Q: What does r2SCAN-D4//ωB97X-D3(BJ) give for the gas-phase dissociative ionization e⁻ + MoOCl(NEtMe) → MoCl(NEtMe)⁺ (rearranged) + O + 2 e⁻ (remark: not checked against measurements; a ground state's spin is unsure)?
A: The thermochemical threshold energy at 0 K is 13.24 eV.

Task: estimate the HSE06 hybrid DFT result for O-vacancy defect in a-In-Ga-Zn-O of metal composition In:Ga:Zn = 3:1:1 (atomic) (168-atom model no. 3) (remark: a learned potential made the glass; not checked against measurements; the highest saddle's energy is only estimated).
Answer: long-range migration barrier from the deepest site (charge +2) 1.50 eV

Task: estimate the PBEsol ΔSCF on r2SCAN geometries result for the Ga–Si complex (Ga_Hf–Si_Hf) in HZO (HfZrO4) in Pc (polar orthorhombic phase, Hf and Zr in alternate (001) planes, charge -1, atom: O with 1 Si at 1.66 Å, 1 Ga at 1.93 Å and 1 Zr at 2.23 Å, 1.7 Å from the defect) (remark: such values missed their lab check).
Answer: core-level O 1s binding-energy shift (relative to the same site in the perfect crystal) 0.86 eV and core-level O 1s binding-energy shift (relative to the mean over O's sites in the perfect crystal) 0.63 eV

Task: estimate the DFT-LDA result for TiO2:Al,H (rutile, 1 Al_Ti + 1 H_i in 8 f.u.) (most energetically favorable configuration examined, (001) film with -2% biaxial misfit strain, symmetry P1) (remark: not checked against measurements).
Answer: calculated band gap 2.22 eV

Q: What does PBEsol ΔSCF on r2SCAN geometries give for Mg on Cu's site in Cu2O in Pn-3m (charge +1, atom: Cu with 2 O at 2.03 to 2.04 Å and 4 Cu at 2.32 to 2.62 Å, 2.8 Å from the defect) (remark: such values missed their lab check, which had only other elements)?
A: The core-level Cu 2p binding-energy shift (relative to the perfect crystal) is 0.42 eV.

Q: What does rev-vdW-DF2 give for AlCl/NiAl(110) with mixed Al/Ni termination (remark: this method missed its lab check on binding energies)?
A: The harmonic free energy of adsorption at 10 Pa (200 °C) is -1.16 eV, the harmonic free energy of adsorption at 10 Pa (300 °C) is -0.92 eV and the harmonic free energy of adsorption at 10 Pa (400 °C) is -0.69 eV.

Task: estimate the r2SCAN meta-GGA result for a Zn atom (bonded to 4 O; 3.58 Å from the defect) at interstitial H (charge -1; as H on metal; nearest metals Ga at 1.6 Å, In at 2.2 Å, Zn at 3.2 Å, Zn at 3.3 Å and Zn at 3.3 Å) in a-InGaZnO (In:Ga:Zn = 3:1:2) (remark: such values missed their lab check; a learned potential made the glass; usually not the lowest form at this charge).
Answer: quadrupole coupling C_Q of ⁶⁷Zn -27.2 MHz and field-gradient asymmetry η 0.34

Task: estimate the rev-vdW-DF2//r2SCAN+rVV10 result for the reaction Sn (second layer) + Si (top layer) → Sn (top layer) + Si (second layer) (direct exchange between the top two layers; the two bonded atoms swap places directly, with no adatom or vacancy to help) on H-covered Si(001)-2×1, strained by −3.0% in its plane (2.22 nm² cell) (remark: not checked against measurements).
Answer: reaction energy -0.09 eV

Task: estimate the CCSD(T)//ωB97X-D3(BJ) result for gaseous AlH(NHMe) (name: hydrido(methylamido)aluminium) (remark: not checked against measurements).
Answer: vertical ionization energy 7.59 eV, adiabatic ionization energy 6.75 eV, vertical electron affinity 0.69 eV, adiabatic electron affinity 1.04 eV and anion vertical detachment energy 1.32 eV

Task: estimate the r2SCAN-D4/SMD//B3LYP-D4 result for the aqueous cleavage of the Si-O bond of Si(OH)F2-OSiH3 (a cluster model of SiO2) by F⁻ (3 further explicit waters, etchant at 1 mol/L, associative path) (remark: this method missed its lab check; the change with temperature is unreliable).
Answer: log10 of the Eyring rate per bond in s⁻¹ (80 °C, 1 mol/L of etchant) 3.8

Task: estimate the r2SCAN on rescaled PBEsol geometries result for a suspended (111)-oriented film, 1.8 nm in thickness, of cobalt (Co) in Fm-3m (d = 9 ML, current parallel to [10-1], T = 300 K) (remark: not checked against measurements; a lower magnetic state may have been missed).
Answer: ballistic conductance per width 26.6 G₀/nm, ballistic conductance per cross-sectional area 1.13 ×10¹⁵ S/m², ratio to the bulk's ballistic conductance per area 0.870, ratio to the bulk's conductivity (at the same constant relaxation time) 0.858 and share of the ballistic conductance in the majority spin channel 50 %

Task: estimate the HSE06 on r2SCAN geometries result for a Zn atom (bonded to 3 O; to 4 O without the defect; 2.32 Å from the defect) at an O vacancy holding one H (charge +1; as H on metal; the missing O was bonded to 1 Ga and 2 Zn; nearest metals Ga at 1.8 Å, Zn at 2.0 Å, Zn at 2.3 Å, Zn at 2.9 Å and Zn at 3.2 Å) in a-InGaZnO (In:Ga:Zn = 5:1:3) (remark: such values missed their lab check; a learned potential made the glass).
Answer: quadrupole coupling C_Q of ⁶⁷Zn 47.6 MHz

Q: What does HSE06-D3(BJ)//r2SCAN+rVV10 give for the reaction Ga (second layer) + Si (top layer) → Ga (top layer) + Si (second layer) (direct exchange between the top two layers; the two bonded atoms swap places directly, with no adatom or vacancy to help) on clean Si(001)-2×1 at an in-plane strain of −1.5% (2.29 nm² supercell) (remark: not checked against measurements; its electronic state is in doubt)?
A: The reaction energy is -0.52 eV and the reaction energy (to the product, at the best site found) is -0.68 eV.

Q: What does r2SCAN+rVV10//rev-vdW-DF2 give for the adsorption system BOC(CH3)(CHC(CH3)(O)) on nickel (111) (remark: the same calculation in rev-vdW-DF2 missed its lab check; some starts fell apart, so it may be short-lived)?
A: The formation energy (against BH3(g), H2O(g), CH4(g) and H2(g)) is 3.09 eV.

Q: What does PBEsol + Landauer transport give for P at the Σ9 (221)[1-10] symmetric tilt grain boundary in fcc Rh (interstitial, 1.15 solute atoms per nm²) (remark: the same calculation in r2SCAN missed its lab check on pure metals' clean boundaries; may not be converged)?
A: The specific resistance added to the clean boundary's is 0.031 fΩ m², the specific resistance is 0.438 fΩ m², the mean electron reflection probability is 49.6 % and the Landauer conductance per area is 1.132 ×10¹⁵ S/m².

Q: What does r2SCAN meta-GGA give for an O atom (bonded to 2 Ga and 1 Zn; 2.94 Å from the defect) at interstitial H (charge -1; as a hydroxyl; nearest metals Zn at 2.4 Å, Ga at 2.4 Å, Zn at 2.7 Å, In at 3.1 Å and In at 3.3 Å) in amorphous InGaZnO4 (a-InGaZnO4) (remark: not checked against measurements; a learned potential made the glass; metals trap two of the electrons, and in HSE06 such forms are almost never as stable as charge +1; includes a lasting rearrangement of the glass; without the cell's charged background, about 0.2 eV higher per unit of positive charge; with the core hole its sign may differ)?
A: The initial-state O 1s binding-energy shift (relative to its element's mean in the defect-free film) is 0.31 eV and the initial-state O 1s binding-energy shift (relative to the same atom without the defect) is -0.12 eV.

Q: What does r2SCAN meta-GGA give for a Ga atom (bonded to 4 O; 3.41 Å from the defect) at an O vacancy holding one H (charge +1; as H on metal; the missing O was bonded to 1 In and 2 Ga; nearest metals Ga at 1.8 Å, In at 1.9 Å, Ga at 2.2 Å, Ga at 3.6 Å and Ga at 3.7 Å) in amorphous In-Ga-Zn oxide (In:Ga:Zn = 1:2:1) (remark: not checked against measurements; a learned potential made the glass; includes a lasting rearrangement of the glass; without the cell's charged background, about 0.2 eV higher per unit of positive charge; with the core hole its sign may differ)?
A: The initial-state Ga 1s binding-energy shift (relative to its element's mean in the defect-free film) is -0.26 eV and the initial-state Ga 1s binding-energy shift (relative to the same atom without the defect) is -0.13 eV.

Task: estimate the r2SCAN ΔSCF on r2SCAN+rVV10 geometries result for a C atom (in a molecule with no bond to the surface; bonded to N and 2 C; C-N 1.36 Å, C-C 1.40 to 1.41 Å) of intact adsorbed benzotriazole on α-cristobalite SiO2(101) with 4.9 single silanols per nm² (coverage 0.61 per nm²) (remark: its lab check passed, but had no case like this).
Answer: core-level C 1s binding energy (from the vacuum level of the adsorbate-free surface, calibrated to one measured line) 291.77 eV

Task: estimate the r2SCAN+rVV10 result for the reaction P2(g) → P2* (adsorption of a growth species) on (001)-oriented GaP (2×2 surface, H-covered) (one H on each dimer, 1.18 nm² cell).
Answer: shortest bond from the adsorbed P to the surface's P 2.23 Å and shortest bond from the adsorbed P to the surface's Ga 2.64 Å

Task: estimate the r2SCAN+rVV10 result for the reaction Be (adatom) + In (top layer) → Be (top layer) + In (adatom) (an adatom's exchange into the top layer) on bare InAs(110) (1.57 nm² supercell) (remark: not checked against measurements).
Answer: reaction energy -1.41 eV

Task: estimate the HSE06 on r2SCAN geometries result for InP:Sn (F-43m, [Sn] = 1.2×10²¹ cm⁻³, 6.25% of the In sublattice) (neutral dopants in a periodic supercell, lattice constants fixed at the undoped r2SCAN+rVV10 values, without SOC) (remark: not checked against measurements).
Answer: magnetic moment per dopant 0.51 μB, magnetic moment on Sn 0.09 μB and magnetic moment on Sn's neighbors 0.16 μB

Q: What does PBE0-D3(BJ) on r2SCAN+rVV10 geometries give for the reaction Si-O + NH3 → Si-NH2 + H-O of one molecule with one Si-O bond in SiCO glass without hydrogen (carbon content 9 at.%, represented by Si42C10O64) (one site chosen for a low-lying TS, d(Si–O) = 1.67 Å, ∠Si–O–Si = 158°, 4 O on the attacked Si, 2 Si on the leaving O) (remark: not checked against measurements; the glass is a bond-switching model; other bonds change too)?
A: The energy of the molecule beside the bond before it reacts (relative to the free gas and the empty glass) is -1.14 eV.

Q: What does LC-ωPBE-D3(BJ)/SMD//B3LYP-D4 give for NH3-assisted hydrolysis of the Ge–Si bond in the SiGe cluster model Ge(SiH3)(OH)2-SiH3 in aqueous solution (3 additional explicit H₂O, etchant at 1 mol L⁻¹, associative reaction path) (remark: this method missed its lab check; the change with temperature is unreliable; ωB97M-V's barriers for Ge and SiGe are far above those from measured etch rates)?
A: The log10 of the Eyring rate per bond in s⁻¹ (80 °C, 1 mol/L of etchant) is -6.2.

Task: estimate the ωB97X-D3(BJ) result for the gas-phase ligand exchange Nb((CH3)3CN)(N(CH3)2)3 + AlH3 → NbH((CH3)3CN)(N(CH3)2)2 + AlH2(N(CH3)2).
Answer: transition-state entropy at 298 K and 1 bar (relative to the separated reactants, singlet path, step 2 of 2) -178.6 J/(mol K) and zero-point contribution to the transition-state enthalpy (relative to the separated reactants, singlet path, step 2 of 2) 15.8 kJ/mol

Q: What does RPBE//rev-vdW-DF2 give for CCC/IrAl(110) with mixed Al/Ir termination (remark: the same calculation in rev-vdW-DF2 missed its lab check)?
A: The formation energy (against CH4(g) and H2(g)) is 6.89 eV.

Task: estimate the r2SCAN on r2SCAN+rVV10 geometries result for a C atom (bonded to 3 H and O) of intact adsorbed MeOH on TiN(100) (clean surface) (areal coverage of 0.86 per square nanometer).
Answer: Bader charge of C (ground state) 0.48 e, Bader charge of C (with the core hole, counting its charge) -0.72 e and adsorbate's gain of Bader electrons with the core hole (which overstates the charge transfer) 0.67

Q: What does r2SCAN meta-GGA give for an O atom (bonded to 1 In and 2 Ga; to 3 In and 1 Ga without the defect; 2.45 Å from the defect) at an O vacancy holding one H (charge -1; as H on metal; the missing O was bonded to 3 In and 1 Ga; nearest metals In at 1.7 Å, Ga at 2.2 Å, In at 2.2 Å, Ga at 2.5 Å and Ga at 3.5 Å) in amorphous oxide of In and Ga in the atomic ratio 2:1 (remark: such values missed their lab check; a learned potential made the glass; metals trap two of the electrons, and in HSE06 such forms are almost never as stable as charge +1)?
A: The quadrupole coupling C_Q of ¹⁷O is -5.81 MHz and the field-gradient asymmetry η is 0.77.

Q: What does r2SCAN+rVV10 give for a single Na atom on free-standing monolayer 1H-MoS2 doped with O at both S sites of one column (as adsorbed)?
A: The Bader charge of Na is 0.92 e, the shortest Na-O distance is 2.19 Å and the shortest Na-S distance is 2.88 Å.

Task: estimate the HSE06 hybrid DFT result for In adatom on free-standing monolayer black phosphorus (remark: such sites, shapes and spins missed their lab check).
Answer: height of the In atom above the sheet's outer atomic plane (charge 0) 2.15 Å, Bader charge of the In atom (charge 0) 0.61 e, net spin moment (charge -1) 0.0 μB, distance from the In atom to its nearest neighbour, P (charge -1) 2.80 Å, height of the In atom above the sheet's outer atomic plane (charge -1) 2.06 Å and Bader charge of the In atom (charge -1) 0.48 e

Task: estimate the r2SCAN molecular dynamics result for one impact of a neutral 25 eV He atom on W(100) without adsorbates (incidence along the surface normal, impact parameter 0.77 Å with respect to first-layer W and 1.23 Å with respect to W at 1.5 Å depth, surface temperature 0 K, depth counted downward from the top host atom) (remark: one trajectory, not a mean).
Answer: depth of the projectile (at 37.8 fs) -3.35 Å

Task: estimate the binary-encounter-Bethe (BEB) theory on Hartree-Fock orbitals with an ωB97M-V threshold result for gaseous FeI(CO) (name: carbonyliodoiron) (remark: not checked against measurements; Hartree-Fock's electronic state may differ from DFT's).
Answer: electron-impact ionization rate coefficient (Maxwellian electrons, kT = 2 eV) 4.9e-16 m³/s, electron-impact ionization rate coefficient (Maxwellian electrons, kT = 3 eV) 3.4e-15 m³/s, electron-impact ionization rate coefficient (Maxwellian electrons, kT = 5 eV) 1.9e-14 m³/s and electron-impact ionization rate coefficient (Maxwellian electrons, kT = 10 eV) 8.6e-14 m³/s

Q: What does r2SCAN meta-GGA give for P21/c Hf0.5Zr0.5O2 with 6.25% of the cations replaced by Mg, charge-balanced by O vacancies at 3.12% site concentration (film constrained in plane to the (001) net of the polar phase, biaxially strained by 0%, own lowest-energy orientation, alloy modeled by one Hf15Zr15Mg2O62 SQS) (remark: not checked against measurements)?
A: The shortest edge of the pseudocubic cell is 5.056 Å, the middle edge of the pseudocubic cell is 5.236 Å and the longest edge of the pseudocubic cell is 5.299 Å.